tetragonal Pd16Ta2Ti4Hf6C (P4/mmm, no. 123), non-spin-polarized / r2SCAN / cell volume per atom 16.2 Å³/atom
cubic ThPd3S4 (Pm-3n, no. 223) / r2SCAN / calculated electronic band gap 0.00 eV
cubic IrNi6Mn (Fm-3m, no. 225) / r2SCAN / largest local moment 3.72 Bohr magnetons / Js 1.16 T / abs(P(EF)) 59 % / energy by which FM order is favored over the best competing order 56 meV per magnetic atom
triclinic Al3CuTeS4 (P1, no. 1) / r2SCAN / D_calc 3.36 g/cm^3 / formation energy with respect to competing phases 54 meV/atom / cohesive energy 4.15 eV/atom
Mn3TiN4 (I-42m) / r2SCAN (remark: the magnetic order is undecided) / largest local moment 3.33 Bohr magnetons / Js 0.38 T / abs(P(EF)) 100 % / energy by which FM order is favored over the best competing order -252 meV per magnetic atom
tetragonal Pd27Ir3Y10 (I4/m, no. 87) / r2SCAN / D_calc 10.54 g/cm^3 / formation energy with respect to competing phases 45 meV/atom / cohesive energy 5.15 eV/atom / total DOS at the Fermi energy 0.38 per eV per atom
monoclinic Ge2NbOF7 (Pc, no. 7) / HSE06 / calculated electronic band gap 4.62 eV
orthorhombic IrBiSe (Pbca, no. 61) / HSE06 / calculated electronic band gap 1.16 eV
rhombohedral ScZn2SbO6 (10-14) (R3, no. 146) / r2SCAN / surface formation energy 1.42 J m-2
orthorhombic TaCu2AgTe2S2 (P222, no. 16) / r2SCAN / rigidity modulus 19 GPa / Young's modulus 48 GPa
Zn2Sb(BO3)3 (C2/c) / r2SCAN+rVV10 / net magnetic moment μ 0.00 Bohr magnetons per atom
A15 IrNb3 / revTPSS / D_calc 11.63 g/cm^3 / total DOS at the Fermi energy 0.68 per eV per atom [experimental value: density 11.52 g/cm³]
tetragonal Al7GaCu4Ni4 (P4/mmm, no. 123) / r2SCAN / rigidity modulus 66 GPa / Young's modulus 174 GPa
fergusonite NbPrO4 / r2SCAN (remark: 4f moments left out) / net magnetic moment μ 0.00 Bohr magnetons per atom
ZrCo2Ge2 (I4/mmm) / r2SCAN / largest local moment 0.61 Bohr magnetons / Js 0.00 T / abs(P(EF)) 0.00 % / energy by which FM order is favored over the best competing order -6 meV per magnetic atom
tetragonal NiSrBN (P4/nmm, no. 129) / r2SCAN / D_calc 5.40 g/cm^3 / formation energy with respect to competing phases 29 meV/atom / cohesive energy 5.19 eV/atom / total DOS at the Fermi energy 0.08 per eV per atom
tetragonal CaSiAs2 (I-42d, no. 122) / r2SCAN / formation energy from the elements -0.70 eV/atom
trigonal AlZnAg (P-3m1, no. 164) / r2SCAN / formation energy from the elements 0.00 eV/atom
monoclinic MgNa2B4C4 (P2/c, no. 13) / HSE06 / calculated electronic band gap 1.86 eV
orthorhombic Ni5Ge (Cmme, no. 67) / r2SCAN / charge-current spin polarization Pj (majority spin positive) 0.00 % / smallest principal value of the plasma frequency tensor 1.98 eV / maximum directional plasma frequency ωp,max 2.97 eV / ρλ product 14.5 10⁻¹⁶ Ω m² / (ρλ)_min (best transport axis) 11.2 10⁻¹⁶ Ω m² / product of bulk resistivity and mean free path along the least favourable axis 24.3 10⁻¹⁶ Ω m²
AgCr2O4 (Fd-3m) / r2SCAN / D_calc 5.82 g/cm^3 / formation energy with respect to competing phases 109 meV/atom / cohesive energy 4.81 eV/atom / total DOS at the Fermi energy 0.50 per eV per atom
rhombohedral Mg2Li2O3 (R-3m, no. 166) / evGW0 from r2SCAN / smallest direct gap from eigenvalue self-consistent GW0 8.57 eV
monoclinic Zr4N5 (C2/m, no. 12) / r2SCAN / rigidity modulus 96 GPa / Young's modulus 241 GPa
monoclinic Al7Ti3Ge2 (C2/m, no. 12) / r2SCAN / incompressibility 118 GPa